Calculated properties

crystal & space group & theory & result \\
\hline
rhombohedral Pd₃AuGa₄ & R3 & r2SCAN meta-GGA & ε2 at 0.5 eV excluding the intraband (Drude) term 16; ε2 at 0.75 eV excluding the intraband (Drude) term 22; ε2 at 1 eV excluding the intraband (Drude) term 25; ε2 at 1.25 eV excluding the intraband (Drude) term 23; ε2 at 1.5 eV excluding the intraband (Drude) term 28; ε2 at 2 eV excluding the intraband (Drude) term 33 \\
hexagonal CeAuCd & P-62m & r2SCAN meta-GGA & ε2 at 3 eV excluding the intraband (Drude) term 8.5; ε2 at 5 eV excluding the intraband (Drude) term 7.1 \\
orthorhombic Sc₂Pd₅Sn & Pbam & r2SCAN meta-GGA & ε2 at 3 eV excluding the intraband (Drude) term 16; ε2 at 5 eV excluding the intraband (Drude) term 7.6 \\
tetragonal Y₅Mg₄Ru & P4/mmm & r2SCAN meta-GGA & ε2 at 0.5 eV excluding the intraband (Drude) term 55; ε2 at 0.75 eV excluding the intraband (Drude) term 34; ε2 at 1 eV excluding the intraband (Drude) term 24; ε2 at 1.25 eV excluding the intraband (Drude) term 20; ε2 at 1.5 eV excluding the intraband (Drude) term 18; ε2 at 2 eV excluding the intraband (Drude) term 15 \\
Zr5S4 & I4/m & r2SCAN meta-GGA & ε2 at 3 eV excluding the intraband (Drude) term 8.8; ε2 at 5 eV excluding the intraband (Drude) term 6.1 \\
Zr5InBi3 & P63/mcm & r2SCAN meta-GGA & ε2 at 0.5 eV excluding the intraband (Drude) term 65; ε2 at 0.75 eV excluding the intraband (Drude) term 54; ε2 at 1 eV excluding the intraband (Drude) term 41; ε2 at 1.25 eV excluding the intraband (Drude) term 31; ε2 at 1.5 eV excluding the intraband (Drude) term 27; ε2 at 2 eV excluding the intraband (Drude) term 19 \\
monoclinic YAu₆Sn & C2/m & r2SCAN meta-GGA & ε2 at 3 eV excluding the intraband (Drude) term 9.4; ε2 at 5 eV excluding the intraband (Drude) term 6.4 \\
tetragonal Sc₂Pt₉Zn & P4/mmm & r2SCAN meta-GGA & ε2 at 3 eV excluding the intraband (Drude) term 18; ε2 at 5 eV excluding the intraband (Drude) term 8.6 \\
orthorhombic FrAu & Cmcm & r2SCAN meta-GGA & ε2 at 3 eV excluding the intraband (Drude) term 4.9; ε2 at 5 eV excluding the intraband (Drude) term 4.0 \\
tetragonal Hf₂NiPtCu₂Al₂ & P-4m2 & r2SCAN meta-GGA & ε2 at 3 eV excluding the intraband (Drude) term 14; ε2 at 5 eV excluding the intraband (Drude) term 12 \\
ZrNiPdAl & P63mc & r2SCAN meta-GGA & ε2 at 3 eV excluding the intraband (Drude) term 17; ε2 at 5 eV excluding the intraband (Drude) term 9.7 \\
monoclinic Y₄PtTe₂Se & P2/m & r²SCAN+rVV10 & ε2 at 3 eV excluding the intraband (Drude) term 7.0; ε2 at 5 eV excluding the intraband (Drude) term 9.2 \\
tetragonal Fe₃CoAl₄ & P4/mmm & r2SCAN meta-GGA & ε2 at 0.5 eV excluding the intraband (Drude) term 12; ε2 at 0.75 eV excluding the intraband (Drude) term 14; ε2 at 1 eV excluding the intraband (Drude) term 19; ε2 at 1.25 eV excluding the intraband (Drude) term 25; ε2 at 1.5 eV excluding the intraband (Drude) term 28; ε2 at 2 eV excluding the intraband (Drude) term 23 \\
trigonal GaGeSb & P-3m1 & r²SCAN+rVV10 & ε2 at 3 eV excluding the intraband (Drude) term 20; ε2 at 5 eV excluding the intraband (Drude) term 11 \\
Sr2Ni2In & Cmmm & r2SCAN meta-GGA & ε2 at 3 eV excluding the intraband (Drude) term 7.5; ε2 at 5 eV excluding the intraband (Drude) term 3.6 \\
Sr2Mg3Ga2 & C2/m & r2SCAN meta-GGA & ε2 at 0.5 eV excluding the intraband (Drude) term 62; ε2 at 0.75 eV excluding the intraband (Drude) term 38; ε2 at 1 eV excluding the intraband (Drude) term 35; ε2 at 1.25 eV excluding the intraband (Drude) term 29; ε2 at 1.5 eV excluding the intraband (Drude) term 22; ε2 at 2 eV excluding the intraband (Drude) term 12 \\
rhombohedral BaIrPd₂Ga₄ & R-3m & r2SCAN meta-GGA & ε2 at 3 eV excluding the intraband (Drude) term 7.8; ε2 at 5 eV excluding the intraband (Drude) term 7.4 \\
quaternary Heusler MnFeCoGa & - & r2SCAN meta-GGA & ε2 at 3 eV excluding the intraband (Drude) term 20; ε2 at 5 eV excluding the intraband (Drude) term 7.9 \\
Zr4AgSi4 & C2/m & r2SCAN meta-GGA & ε2 at 3 eV excluding the intraband (Drude) term 13; ε2 at 5 eV excluding the intraband (Drude) term 11 \\
Cu11Ga & Cmmm & r2SCAN meta-GGA & ε2 at 3 eV excluding the intraband (Drude) term 6.6; ε2 at 5 eV excluding the intraband (Drude) term 6.6 \\
trigonal BaCaAu₂Zn₂ & P-3m1 & r2SCAN meta-GGA & ε2 at 3 eV excluding the intraband (Drude) term 5.1; ε2 at 5 eV excluding the intraband (Drude) term 5.7 \\
tetragonal Rh₄Sb & I4/m & r2SCAN meta-GGA & ε2 at 3 eV excluding the intraband (Drude) term 14; ε2 at 5 eV excluding the intraband (Drude) term 6.9 \\
orthorhombic YPd₇Zn₅ & Imm2 & r2SCAN meta-GGA & ε2 at 3 eV excluding the intraband (Drude) term 13; ε2 at 5 eV excluding the intraband (Drude) term 4.9 \\
rhombohedral Ca₄LaY₃Se₈ & R-3m & r²SCAN+rVV10 & ε2 at 0.5 eV excluding the intraband (Drude) term 0.85; ε2 at 0.75 eV excluding the intraband (Drude) term 1.0; ε2 at 1 eV excluding the intraband (Drude) term 7.7; ε2 at 1.25 eV excluding the intraband (Drude) term 2.8; ε2 at 1.5 eV excluding the intraband (Drude) term 1.4; ε2 at 2 eV excluding the intraband (Drude) term 1.6 \\